compound & system & method & remark & result \\
\hline
gaseous NbF4(NHtBu) & name: (tert-butylamido)tetrafluoroniobium & G0W0@ωB97X-D3(BJ)//ωB97X-D3(BJ) & not checked against measurements & binding energy of occupied level 25 (counted from the highest, with levels of like energy grouped) 35.3 eV; binding energy of occupied level 26 (counted from the highest, with levels of like energy grouped) 36.2 eV \\
gaseous WO2(OtBu)2 & name: bis(tert-butoxo)dioxotungsten & G0W0@ωB97X-D3(BJ)//ωB97X-D3(BJ) & not checked against measurements & binding energy of occupied level 25 (counted from the highest, with levels of like energy grouped) 30.9 eV \\